DFT results

DFT-PBE gives Si<sub>Cr</sub>[0] in a sheet of CrSiTe<sub>3</sub> (30-atom cell, from the pure elements) an E<sub>form</sub> of 0.95 eV.
DFT-r2SCAN gives v<sub>Al</sub>[0] in MnAl<sub>2</sub>O<sub>4</sub> spinel (56-atom cell, from the pure elements) an E<sub>form</sub> of 8.01 eV.
DFT-PBE predicts that F<sub>i</sub>[0] in alpha-BiB<sub>3</sub>O<sub>6</sub> (30-atom cell, from the pure elements) has an E<sub>form</sub> of -0.62 eV.
PET-MAD-S 1.6 (machine-learned potential) predicts that Al<sub>Si</sub>[0] in hexagonal CuAl<sub>2</sub>SiN<sub>4</sub> (P-6m2, hexagonal) (32-atom cell, from the pure elements) has an E<sub>form</sub> of -0.34 eV.
optB86b-vdW predicts that v<sub>Pt</sub>[0] (site 1 of 3) in monoclinic ZrPt<sub>3</sub>Si<sub>4</sub> (Pm, monoclinic) (32-atom cell, from the pure elements) (remark: doubtful: it includes the strain energy of another functional's geometry) has an E<sub>form</sub> of 1.46 eV.
vdW-DF-cx gives v<sub>O</sub>[0] (4-fold site) in rhombohedral ordered Al<sub>1.5</sub>In<sub>0.5</sub>O<sub>3</sub> (R3, rhombohedral) (40-atom cell, from the pure elements) (remark: doubtful: it includes the strain energy of another functional's geometry) an E<sub>form</sub> of 4.73 eV.
DFT-PBEsol predicts that a neutral In vacancy (site 2 of 3) in In6P3As2Sb (P-4m2) (24-atom cell, from the pure elements) has an E<sub>form</sub> of 2.30 eV.
DFT-r2SCAN gives H<sub>i</sub>[0] in 3C-SiC (F-43m, cubic) (54-atom cell, C-rich) (remark: doubtful: it includes the strain energy of another functional's geometry) an E<sub>form</sub> of 2.95 eV.
PBE+D3 predicts that a neutral N vacancy (site 1 of 2) in β-Sn3N4 (P63/m) (28-atom cell, Sn-rich) has an E<sub>form</sub> of 1.20 eV.
DFT-PBEsol gives v<sub>O</sub>[0] (site 2 of 2) in orthorhombic NaO<sub>4</sub>Cl (Cmcm, orthorhombic) (36-atom cell, from the pure elements) an E<sub>form</sub> of 0.43 eV.
PET-MAD-S 1.6 (machine-learned potential) gives v<sub>Cu</sub>[0] (next to 8 Al, 5 Cu and 1 Ir) in orthorhombic IrCu<sub>5</sub>Al<sub>6</sub> (Pmmm, orthorhombic) (24-atom cell, from the pure elements) an E<sub>form</sub> of 0.09 eV.
SCC-DFTB (tight binding) predicts that Ag<sub>i</sub>[0] in Ag (27-atom cell, from the pure elements) has an E<sub>form</sub> of 2.10 eV.
DFT-r2SCAN gives Ge<sub>Sn</sub>[0] (site 1 of 2) in trigonal SnSi<sub>2</sub>Ge<sub>3</sub> (P3m1, trigonal) (48-atom cell, from the pure elements) an E<sub>form</sub> of -0.28 eV.
PET-OMat-S+D3(BJ) (machine-learned potential) predicts that a neutral Ga vacancy (site 1 of 2) in In2Ga2AlP5 (Cm) (30-atom cell, from the pure elements) has an E<sub>form</sub> of 4.23 eV.
DFT-PBE predicts that a neutral Hf-on-Si antisite (site 1 of 2) in HfZrSi2O8 (I-4m2) (36-atom cell, from the pure elements) (remark: doubtful) has an E<sub>form</sub> of 0.96 eV.
DFT (LDA) gives v<sub>B</sub>[0] in tetragonal B<sub>2</sub>PAs (P-4m2, tetragonal) (32-atom cell, from the pure elements) (remark: doubtful: it includes the strain energy of another functional's geometry) an E<sub>form</sub> of 3.27 eV.